[HSE06-D3(BJ)//r2SCAN+rVV10] fluorinated α-Al2O3(0001), with 10.2 F per nm², reaction AlI* + F* + HI(g) → AlI2* + HF(g) at a top Al atom (originally bonded to 3 F and 3 O), in a rebuilt form of the surface, 1.37 nm² cell (remark: not checked against measurements; a state may be metastable; the starting site has a lower form; the surface has many rebuilt forms, and lower ones may exist): reaction energy ΔE for taking up the ligand = 0.07 eV
[RPBE//r2SCAN+rVV10] ZnF₂(110) with one added ZnF₂ unit, reaction Zn(acac)* + F* + Sn(acac)2(g) → Zn(acac)2* + SnF(acac)(g) at the added Zn atom (originally bonded to 5 F), 1.65 nm² cell (remark: not checked against measurements): reaction energy ΔE for taking up the ligand = 0.36 eV
[rev-vdW-DF2//r2SCAN+rVV10] α-AlF3(01-12) with one added AlF3 unit, reaction AlH* + F* + SiH4(g) → AlH2* + SiH3F(g) at the added Al atom (originally bonded to 5 F), 1.92 nm² cell (remark: not checked against measurements; a state may be metastable): reaction energy ΔE for taking up the ligand = 1.03 eV
[ωB97M-V//r2SCAN+rVV10] a-HfO₂ surface, F surface density 6.7 nm⁻², reaction HfCl3* + F* + SiCl4(g) → HfCl4* + SiFCl3(g) at a top Hf atom (originally bonded to 5 F and 1 O), 1.19 nm² cell (remark: not checked against measurements; a state may be metastable; one patch of a glass that a learned potential made; the surface is metastable, as it has a lower form): reaction energy ΔE for taking up the ligand = -0.29 eV
[r2SCAN+rVV10] fluorinated β-phase Ga₂O₃(010) with 11.6 F per square nanometre, reaction Ga(dmae)* + F* + Hdmae(g) → Ga(dmae)2* + HF(g) (dmae = 2-dimethylaminoethoxide) at a top Ga atom (originally bonded to 3 F and 2 O), 1.37 nm² cell (remark: not checked against measurements; a state may be metastable; the surface is metastable, as it has a lower form): reaction energy ΔE for taking up the ligand = -0.65 eV
[rev-vdW-DF2//r2SCAN+rVV10] surface-fluorinated wurtzite ZnO(10-10), θ(F) = 11.9 nm⁻², reaction Zn(PEt3)* + PEt3(g) → Zn(PEt3)2* at a top Zn atom (originally bonded to 4 F and 1 O), 1.34 nm² cell (remark: not checked against measurements; a state may be metastable; crowded by its periodic images; the surface is metastable, as it has a lower form): reaction energy ΔE for taking up the ligand = -1.43 eV
[ωB97M-V//r2SCAN+rVV10] NiCl2(10-14), reaction Ni* + THF(g) → Ni(THF)* at a top Ni atom (originally bonded to 5 Cl), 1.44 nm² cell (remark: not checked against measurements): reaction energy ΔE for taking up the ligand = -1.16 eV
[HSE06-D3(BJ)//r2SCAN+rVV10] bare anatase TiO₂(101), reaction Ti(hfac)3* + Hhfac(g) → Ti(hfac)4* + H* (on O) at a top Ti atom (originally bonded to 5 O), 1.55 nm² cell (remark: not checked against measurements; a state may be metastable; crowded by its periodic images): reaction energy ΔE for taking up the ligand = 0.05 eV
[r2SCAN+rVV10] ScF3(100) at its sixfold site, reaction Sc(CH3)2* + F* + Al(CH3)3(g) → Sc(CH3)3* + AlF(CH3)2(g) at a top Sc atom (originally bonded to 6 F), 1.62 nm² cell (remark: not checked against measurements): reaction energy ΔE for taking up the ligand = 0.89 eV
[rev-vdW-DF2//r2SCAN+rVV10] α-cristobalite SiO₂(101) with 4.9 F atoms per nm², reaction Si* + F* + HCOOH(g) → Si(HCOO)* + HF(g) at a top Si atom (originally bonded to 3 O and 1 F), 1.63 nm² cell (remark: not checked against measurements): reaction energy ΔE for taking up the ligand = 0.55 eV
[HSE06-D3(BJ)//r2SCAN+rVV10] LaF3(0001), reaction La* + F* + HCl(g) → LaCl* + HF(g) at a top La atom (originally bonded to 9 F), 1.33 nm² cell (remark: not checked against measurements): reaction energy ΔE for taking up the ligand = -0.30 eV
[HSE06-D3(BJ)//r2SCAN+rVV10] CaF₂(111) slab, reaction Ca* + F* + SiBr4(g) → CaBr* + SiFBr3(g) at a top Ca atom (originally bonded to 7 F), 1.52 nm² cell (remark: not checked against measurements): reaction energy ΔE for taking up the ligand = -0.85 eV
[HSE06-D3(BJ)//r2SCAN+rVV10] HfF4(100), reaction Hf(CH3)* + F* + CH4(g) → Hf(CH3)2* + HF(g) at a top Hf atom (originally bonded to 6 F), 1.52 nm² cell (remark: not checked against measurements): reaction energy ΔE for taking up the ligand = 2.48 eV
[r2SCAN+rVV10] MgCl₂(10-14) slab, reaction Mg* + PMe3(g) → Mg(PMe3)* at a top Mg atom (originally bonded to 5 Cl), 1.56 nm² cell (remark: not checked against measurements): reaction energy ΔE for taking up the ligand = -1.11 eV
[rev-vdW-DF2//r2SCAN+rVV10] β-ZrF4(-111), reaction Zr* + F* + H(Me2amd)(g) → Zr(Me2amd)* + HF(g) (Me2amd = N,N'-dimethylacetamidinate) at a top Zr atom (originally bonded to 6 F), 1.80 nm² cell (remark: not checked against measurements): reaction energy ΔE for taking up the ligand = -0.09 eV
[HSE06-D3(BJ)//r2SCAN+rVV10] fluorinated (110)-oriented rutile SnO₂ with a surface fluorine concentration of 9.3 atoms nm⁻², reaction SnCl* + F* + SiCl4(g) → SnCl2* + SiFCl3(g) at a top Sn atom (originally bonded to 5 O and 1 F), 1.29 nm² cell (remark: not checked against measurements; a state may be metastable; sensitive to the slab's thickness): reaction energy ΔE for taking up the ligand = 1.91 eV
[ωB97M-V//r2SCAN+rVV10] 5-coordinated surface site of GaF₃ (01-12), reaction Ga* + F* + Si(CH3)3(OCH3)(g) → Ga(OCH3)* + SiF(CH3)3(g) at a top Ga atom (originally bonded to 5 F), 2.01 nm² cell (remark: not checked against measurements): reaction energy ΔE for taking up the ligand = -0.80 eV
[ωB97M-V//r2SCAN+rVV10] m-HfO₂(-111) fluorinated to 18.3 F per nm², reaction Hf(acac)2* + F* + Hacac(g) → Hf(acac)3* + HF(g) at a top Hf atom (originally bonded to already come out onto the surface, 6.3 Å from its site, and has 6 F), in a rebuilt form of the surface, 1.31 nm² cell (remark: not checked against measurements; crowded by its periodic images; the surface has many rebuilt forms, and lower ones may exist; the surface is metastable, as it has a lower form): reaction energy ΔE for taking up the ligand = -0.27 eV
[r2SCAN+rVV10] CoCl₂(10-14) with one added CoCl₂ unit, reaction Co(CH3)* + Cl* + CH4(g) → Co(CH3)2* + HCl(g) at the added Co atom (originally bonded to 4 Cl), 1.49 nm² cell (remark: not checked against measurements; another spin state is close in energy): reaction energy ΔE for taking up the ligand = 1.85 eV